crystal & space group & method & formation enthalpy [eV/atom] \\
\hline
HgHfO$_3$ & No. 167 & r2SCANh & -2.4 \\
Ni$_2$SnAs & No. 57 & r2SCAN+rVV10 & -0.3 \\
Cu2WTe4 & I-43m & r²SCAN & -0.1 \\
Hf$_3$CuBe$_5$ & No. 36 & r²SCAN & -0.2 \\
LiTa$_2$B$_6$ & No. 191 & r²SCAN & -0.7 \\
Nd4SnBiON & Pmn21 & SCAN & -1.6 \\
Na$_3$Ru$_4$O$_{12}$ & No. 148 & r²SCAN & -1.3 \\
W$_3$TeS$_5$ & No. 6 & r2SCAN+rVV10 & -0.8 \\
Ti$_{11}$Si$_5$ & No. 97 & r²SCAN & -0.6 \\
Gd8MnGa7O24 & P21/c & r²SCAN & -2.9 \\
Cd7GaSi7BAs12P4 & P1 & B3LYP & -0.2 \\
Cs$_4$Rb$_8$Cu$_{12}$SbO$_4$(AsO$_4$)$_7$ & No. 160 & r²SCAN & -1.4 \\
In$_{32}$Sn$_8$GeS$_{31}$ & No. 146 & HSEsol & -0.6 \\
Al$_2$Te$_2$Se & No. 9 & r2SCAN+rVV10 & -0.7 \\
AuAlS2 & P63/mmc & r²SCAN & -0.9 \\
Ta$_3$Co$_4$Si$_4$ & No. 71 & r²SCAN & -0.5 \\
CdZn & No. 187 & r²SCAN & 0.1 \\
Heusler Fe$_2$MnSi & - & r²SCAN & -0.2 \\
Ba$_4$CaMgH$_{12}$ & No. 164 & PBE0 & -0.5 \\
Ni$_4$GeSi$_3$ & No. 6 & r²SCAN & -0.4 \\
AgGa11O12F12 & C2 & r2SCAN+rVV10 & -2.3 \\
Al$_3$SbTe$_2$ & No. 156 & r2SCAN+rVV10 & -0.3 \\
Ni3Ga3Pb & P-3m1 & r²SCAN & -0.3 \\
FrCa$_8$Ga$_9$Ta$_2$Si$_6$TeO$_{42}$ & No. 5 & r2SCANh & -2.8 \\
LaAg$_2$Cd$_8$Tl & No. 141 & r²SCAN & -0.2 \\
Na$_3$C$_{26}$(BH$_4$)$_2$ & No. 143 & r2SCAN+rVV10 & -0.1 \\
Ge$_5$Te$_2$ & No. 164 & r2SCAN+rVV10 & 0.1 \\
TiNb$_5$C$_3$ & No. 157 & r²SCAN & -0.6 \\
Hf$_3$SiO$_8$ & No. 215 & r2SCAN+rVV10 & -3.6 \\
Sc$_2$RuPd & No. 51 & r²SCAN & -0.8 \\
Ti$_2$V$_2$SnC$_3$ & No. 194 & r²SCAN & -0.7 \\
Ga$_3$AlN$_4$ & No. 31 & r²SCAN & -0.9 \\